At the WC level, K2AgAuZrS4 [No. 21] (remark: doubtful: it includes the strain energy of another functional's geometry) shows an enthalpy of mixing ΔH_mix from the C222 end members K2Ag2ZrS4 and K2Au2ZrS4 of 1.431 meV/atom.